Computed values

Compound & Space group & Functional & Remark & Mixing energy relative to In3ScO6 and La3ScO6 in the R-3 structure [meV per atom] \\
\hline
rhombohedral La3In3Sc2O12 & R3 & r²SCAN50 & doubtful: it includes the strain energy of another functional's geometry & 56.08 \\